* NaNdO2 (space group I41/amd): DFT-r2SCAN density 5.37 g/cc, ΔE vs. competing phases -97 meV per atom